{"formula": "one Hf atom on free-standing monolayer 1T-PtSe2 with two Se vacancies, one in each face and as close as they can be", "case": "where it lands", "xc": "r2SCAN+rVV10", "atoms-in-molecules (AIM) charge on Hf [e]": 1.95, "r_min(Hf–Pt) [Å]": 2.43, "r_min(Hf–Se) [Å]": 2.54}
{"formula": "elementary step CHCHCHC* + * → CHCHCC* + H* on Al₃Ti(110) with Al termination", "xc": "r2SCAN+rVV10//rev-vdW-DF2", "remark": "the same calculation in rev-vdW-DF2 missed its lab check", "reaction barrier measured from the adsorbed reactant [eV]": 1.03}
{"formula": "clean p(2×2)-reconstructed Si₀.₅Ge₀.₅(100) surface with asymmetric dimers", "case": "SiH2Cl2 adsorbed, 1.22 nm² periodic slab model", "xc": "r2SCAN+rVV10", "remark": "a lower, reacted state exists; one random arrangement of the alloy", "shortest Cl–Si distance between the molecule and the surface (Cl in the molecule, Si in the surface) [Å]": 2.91}
{"formula": "Ru(cymene) adsorbed on Ru(10-11)", "case": "cymene: p-cymene", "xc": "rev-vdW-DF2", "shortest Ru-Ru bond length at the adsorbate/surface interface [Å]": 2.54, "maximum Ru-C bond length within the adsorbate [Å]": 2.33, "largest C-C bond length inside the adsorbate [Å]": 1.53}
{"formula": "perovskite-structured SrTiO₃", "case": "Cc-phase film, (111) orientation, epitaxially clamped to SrIrO₃", "xc": "r2SCAN+rVV10", "remark": "not checked against measurements", "average distance from Sr to its bonded neighbors [Å]": 2.752, "minimum first-shell bond length R_min of Sr [Å]": 2.627, "Sr effective coordination number": 11.6, "largest deviation of Sr from its ideal lattice site [Å]": 0.07, "average distance from Ti to its bonded neighbors [Å]": 1.952, "minimum first-shell bond length R_min of Ti [Å]": 1.897}
{"formula": "non-crystalline In–Ga–Zn oxide with [In]:[Ga]:[Zn] = 2:1:2", "case": "Zn atom (bonded to 4 O; 3.71 Å from the defect) at an O vacancy holding two H (charge +2; as one H on metal and a hydroxyl; the missing O was bonded to 3 In and 1 Ga; nearest metals Ga at 1.8 Å, In at 2.3 Å, In at 2.5 Å, In at 2.5 Å and Ga at 3.6 Å)", "xc": "DFT-r2SCAN", "remark": "not checked against measurements; a learned potential made the glass; without the cell's charged background, about 0.2 eV higher per unit of positive charge; with the core hole its sign may differ", "Zn 1s XPS binding energy shift (initial-state approximation) referenced to the mean of all Zn sites in the defect-free film [eV]": 0.31, "Zn 1s binding energy shift in the initial-state approximation, relative to the same atom without the defect [eV]": -0.03}
{"formula": "Ca₃Cu₂Al₇", "sg": "#166", "case": "structure optimized with r2SCAN", "xc": "DFT-r2SCAN", "average carrier speed at the Fermi level [×10⁵ m/s]": 7.19}
{"formula": "clean GaN(0001)-2×2 with Ga adatoms", "case": "band of the bend of OH bonded to Ga (one mode per cell) at the reacting site after the step H2O(g) → OH* + H* (at an adatom and the nearest rest atom (bare Ga and bare Ga)), slab model with a cell area of 1.0 nm²", "xc": "DFT-PBEsol", "remark": "the product may have lower forms", "harmonic normal-mode frequency [cm-1]": 840}
{"formula": "amorphous Hf2Si2O5N2", "case": "reaction Hf-O + H2O → Hf-OH + H-O of one molecule with one Hf-O bond, at the bond with the lowest transition state found", "xc": "rev-vdW-DF2 on r2SCAN+rVV10 geometries", "remark": "barely checked against measurements; a learned potential made the glass; probably about 0.2 eV too low, to judge by coupled cluster on molecules; the search is unsure in glasses with a metal; the attacked bond doesn't fully break", "activation barrier ΔE‡ referenced to the molecule's most stable precursor state at the bond [eV]": 0.80}
{"formula": "(2×1)-reconstructed Si₀.₂₅Ge₀.₇₅(001) surface terminated with hydrogen except at the reaction site", "case": "band of the antisymmetric deformation of GeH3 bonded to Si (4 modes per cell) at the reacting site after the step Ge2H6(g) → GeH3* + GeH3* (at the two atoms of one dimer (bare Si and bare Si)), slab model with a cell area of 2.5 nm²", "xc": "rev-vdW-DF2", "remark": "not checked against measurements; the product may have lower forms", "infrared band strength per cell for out-of-plane polarisation [km/mol]": 3.4}
{"formula": "Σ5 (110)/(7-10)[001] asymmetric tilt grain boundary in bcc Nb", "xc": "DFT-r2SCAN", "remark": "this method missed its lab check; may depend on the cell's size", "grain boundary energy [J m⁻²]": 1.3, "excess volume divided by interface area, δV [Å]": 0.20}
{"formula": "post-reaction complex of the ligand exchange AlCl₃ + Al(C₂H₅)₃ → Al(C₂H₅)Cl₂ + Al(C₂H₅)₂Cl in the gas phase", "case": "singlet state", "xc": "r2SCAN-D4//ωB97X-D3(BJ)", "remark": "not checked against measurements", "ΔH(298 K) relative to separated reactants [kJ/mol]": -166.9}
{"formula": "decomposition of surface-bound CH₂CHCH(CH₂)O to surface-bound CH₂CHCHCH₂ and oxygen adatom on Mo(110)", "xc": "harmonic transition-state theory on RPBE//rev-vdW-DF2", "log10 of the forward rate constant in s⁻¹ at 200 °C": 12.4, "log10 of the forward rate constant in s⁻¹ at 300 °C": 12.5, "log10 of the forward rate constant in s⁻¹ at 400 °C": 12.6, "log10(k_rev/s⁻¹) at 300 °C, per site at unit coverages": -5.4}
{"formula": "boron–vanadium neutral-atom pair in isolation", "case": "energy: CM frame, scattering: classical, potential: repulsive part, state: lowest found", "xc": "scalar-relativistic LDA", "remark": "not checked against measurements", "diffusion cross section at 100 eV [Å²]": 1.77, "diffusion cross section at 300 eV [Å²]": 0.997, "diffusion cross section at 1000 eV [Å²]": 0.420, "diffusion cross section at 3000 eV [Å²]": 0.165}
{"formula": "cubic perovskite SrTiO₃", "case": "Mg-for-Ti substitution (Mg_Ti), at the chemical-potential limit giving the lowest formation energy, Δμ(Mg) = -4.85 eV, Δμ(Ti) = -8.87 eV (elemental references)", "xc": "r2SCAN with HSE06 band edges", "remark": "not checked against measurements", "defect formation energy ΔHD,q (q = 0, EF = EV) [eV]": 2.62, "defect formation energy ΔHD,q (q = -2, EF = EV) [eV]": 3.40, "defect formation energy at mid-gap [eV]": 0.07}
{"formula": "amorphous In-Ga-Zn oxide (In:Ga:Zn = 4:1:1)", "case": "In atom (with a share of the trapped electrons; neighbours O at 2.12, 2.16, 2.24, 2.46 and 2.51 Å; nearest metal In at 2.81 Å; 3.75 Å from the defect) at interstitial H (charge -1; as a hydroxyl; nearest metals Ga at 2.3 Å, In at 2.4 Å, In at 2.6 Å, Zn at 2.7 Å and In at 2.7 Å)", "xc": "DFT-r2SCAN", "remark": "such values missed their lab check, which had only other elements; a learned potential made the glass; metals trap two of the electrons, and in HSE06 such forms are almost never as stable as charge +1", "C_Q(¹¹⁵In) [MHz]": -284, "EFG asymmetry parameter η": 0.18}
{"formula": "hawleyite (CdS)", "case": "Li-for-Cd substitution (Li_Cd)", "xc": "r2SCAN with HSE06 band edges", "remark": "a further charge may be stable; this method missed its lab check", "maximum stable charge state [e]": 1, "lower limit of the stable charge states [e]": -1}
{"formula": "β-Si₃N₄(0001) surface terminated with 6.0 NH₂ and 6.0 NH per nm²", "case": "band of the rock of CH3 bonded to N (the highest in wavenumber of 3 such; 3 modes per cell) at the reacting site after the step N-H* + Hf(NMe2)4 → N-Hf(NMe2)3* + HNMe2, slab model with a cell area of 1.5 nm²", "xc": "rev-vdW-DF2", "remark": "not checked against measurements; the product may have lower forms", "infrared band strength per cell for out-of-plane polarisation [km/mol]": 14}
{"formula": "MoF₂ on Si-terminated tetragonal MoSi₂(112)", "xc": "rev-vdW-DF2", "remark": "the surface itself rearranges; some starts fell apart, so it may be short-lived", "shortest Mo–Si bond length between adsorbate and surface [Å]": 2.31, "shortest Mo-Mo bond length at the adsorbate/surface interface [Å]": 2.36, "shortest F–Si bond length between adsorbate and surface [Å]": 1.70, "maximum Mo-F bond length within the adsorbate [Å]": 2.53}
{"formula": "otherwise H-saturated Si(110)", "case": "reaction Ga(CH3)3(g) → Ga(CH3)2* + CH3* (dissociative adsorption) at two bonded surface atoms (bare Si and bare Si), 1.25 nm² simulation cell", "xc": "HSE06-D3(BJ)//r2SCAN+rVV10 with a ωB97M-V cluster correction", "remark": "r2SCAN+rVV10 missed its lab check on barriers; the saddle may be that of another motion", "activation energy with respect to the adsorbed reactant [eV]": 0.00, "TS energy vs. separated reactants [eV]": -0.71, "reverse activation energy from an intermediate [eV]": 2.20, "overall kinetic barrier (largest cumulative energy climb between any state and a later one) [eV]": 0.00}
{"formula": "gaseous [V(OiPr)4]2", "xc": "PBE0-D3(BJ)", "remark": "a ground state's spin is unsure", "shortest V–O bond distance between the central atom and a ligand [Å]": 1.763, "d_max(V-O), center to ligand [Å]": 2.123, "IAO atomic charge at the V centre [e]": 1.51, "Bader charge of the central V atom [e]": 2.20, "spacing between the two central atoms [Å]": 3.181}
{"formula": "gas-phase DI process e⁻ + ZrCl₃(NSi₂H₆) → 2e⁻ + ZrCl₃⁺ + NSi₂H₆", "xc": "ωB97M-V//ωB97X-D3(BJ)", "remark": "not checked against measurements", "thermochemical threshold Eth(0 K) [eV]": 12.48}
{"formula": "Si dangling bond with one back bond each to Ge, O and Si near the SiO₂/Si₀.₅Ge₀.₅(001) interface (Si₀.₅Ge₀.₅ strained to Si)", "case": "distance from interface 2 into the Si₀.₅Ge₀.₅: 0.7 Å", "xc": "DFT-r2SCAN", "remark": "one site in one model; one charge is only metastable; the same calculation in HSE06 failed its lab check on Si and SiC", "energy of the +1/0 transition level relative to the valence-band edge of Si₀.₅Ge₀.₅ [eV]": -0.12, "energy of the 0/-1 transition level relative to the valence-band edge of Si₀.₅Ge₀.₅ [eV]": 0.64}
{"formula": "gas-phase reaction Pt(CH3)2(CO)2 → Pt(CH3)(CO)2 + CH3", "xc": "r2SCAN-D4//PBE0-D3(BJ)", "remark": "not checked against measurements", "298 K enthalpy of reaction [kJ/mol]": 244.7}